Compound	Symmetry	Theory	Result
orthorhombic Ti6MoIr5	Cmmm, orthorhombic	r²SCAN	electronic density of states at the Fermi level N(E_F) 0.63 per eV per atom
RhPt2Cu8	C2/m	r²SCAN	volume-normalized absorption cross section of a small nanosphere in water (400–700 nm) 17 μm²/μm³; volume-normalized absorption cross section of a small nanosphere in water (700–1350 nm) 3.7 μm²/μm³
rhombohedral Cu3ZnCr8Se16	R3m, rhombohedral	r²SCAN	rigidity modulus 30.1 GPa; Young's modulus E 80.2 GPa; negative ratio of transverse to axial strain 0.33; crystallographic density D_x 5.69 g cm⁻³; bulk modulus 79.5 GPa; Ranganathan–Ostoja-Starzewski anisotropy index 0.02
Sr2Pd5Ga5	Pmmm	r²SCAN	enthalpy of formation -0.68 eV atom⁻¹
monoclinic Sr3Zn2Ge4	C2/m, monoclinic	r²SCAN	enthalpy of formation -0.62 eV atom⁻¹
Y2Co2Al	Cmmm	r²SCAN	ρλ figure of merit along the worst transport axis 32.6 ×10⁻¹⁶ Ω m²
monoclinic Zr3Zn2Al4	C2/m, monoclinic	r²SCAN	closest Zn–Al contact distance 2.48 angstrom; closest Zr–Al contact distance 2.96 angstrom
AuGaSe2	C2	r²SCAN+rVV10	average QTAIM charge of Au 0.01 e; average QTAIM charge of Ga 1.06 e; average QTAIM charge of Se -0.53 e